Computed values

We ran r2SCAN+rVV10 on Sr4GaSi3 (Pmm2) and found that its modulus of elasticity in shear is 33 GPa and its Young's modulus E is 80 GPa.
We ran r2SCAN+rVV10 on Cs2TiGe3O9 (P6_3/m) and found that its modulus of elasticity in shear is 46 GPa and its Young's modulus E is 114 GPa.
We ran r2SCAN on Nb2CAs MAX phase and found that its modulus of elasticity in shear is 131 GPa and its Young's modulus E is 327 GPa.
When Zr3InN (Cmcm) is calculated with r2SCAN, the modulus of elasticity in shear is 79 GPa and the Young's modulus E is 198 GPa.